First-principles data

r²SCAN predicts that As2GeMg in P-4m2 has a formation energy of -0.30 eV atom⁻¹.
SevenNet-l3i5+D3(BJ) (machine-learned potential) gives BBe2F2KO3 in R32 (started as C2) a formation energy of -2.88 eV atom⁻¹.
MACE-MPA-0 (machine-learned potential) predicts that Sr2IrInO6 in C2/m has a formation energy of -1.98 eV atom⁻¹.
optB88-vdW predicts that BiNbTi in P4/nmm has a formation energy of 0.12 eV atom⁻¹.
WC gives Cs4RbAuO2Se in P4/mmm (remark: doubtful: it includes the strain energy of another functional's geometry) a formation energy of -1.04 eV atom⁻¹.
r²SCAN predicts that AlInO5Sc2 in P3m1 (remark: doubtful: it includes the strain energy of another functional's geometry) has a formation energy of -2.95 eV atom⁻¹.
SCAN gives GaAl7As8 in Pmm2 (remark: doubtful: it includes the strain energy of another functional's geometry) a formation energy of -0.57 eV atom⁻¹.
PET-OMat-S (machine-learned potential) gives CuNaPRb in P2_1/m a formation energy of -0.32 eV atom⁻¹.